Simulation summary

Ti5Si3 (pentatitanium trisilicide) in P63/mcm, point defect Rh_{i} / DFT-r2SCAN / Rh magnetic moment 0 μ_B / Ω_rel 16.2 Å³ / shortest Rh-Ti interatomic distance 2.24 Å / shortest Rh-Si interatomic distance 2.90 Å